Computed values

crystal & system & theory & remark & result \\
\hline
an As vacancy with added O near the interface of Al2O3 on As-terminated GaAs(001) & 0.7 Å into the GaAs from interface 1, the upper As-terminated (001) face of GaAs against Al2O3 & DFT (r2SCAN) & one site in one model; includes a wider rearrangement of the stack; the defect moves or rebonds away from this site; not checked against measurements & energy required to remove the O atom to a free neutral atom at fixed defect charge -1 7.83 eV; E$_{b}$ vs. free O atom (E$_{F}$ = E$_{v}$ + E$_{g}$/2 in GaAs, > 0 if bound) 7.83 eV; O binding energy E$_{b}$ (free-atom reference, positive if bound, E$_{F}$ at the GaAs CBM) 7.83 eV \\
a regular Ge-Ge bond with added O near the interface of nitrided GeO2 on Ge(001) & 1.1 Å into the Ge from interface 2 & hybrid DFT (HSE06) & one site in one model; its rebonding leaves an atom further out short of a bond; not checked against measurements & energy required to remove the O atom to a free neutral atom at fixed defect charge +2 5.03 eV; energy required to remove the O atom to a free neutral atom at fixed defect charge +1 4.81 eV \\
near-interfacial C DB (three back bonds to Si) with added O in a stack of SiO$_{2}$ on {0001}-oriented 4H-SiC & 0.9 Å into the 4H-SiC from interface 2, the C face, (000-1), of 4H-SiC against SiO2 & hybrid DFT (HSE06) & one site in one model; the site was built around H, so may be tight; a lower structure may be missing; the passivant also bonds to other atoms; not checked against measurements & energy required to remove the O atom to a free neutral atom at fixed defect charge -1 3.73 eV; binding energy relative to an isolated O atom with the Fermi level at the conduction band minimum of 4H-SiC (positive = bound) 3.73 eV \\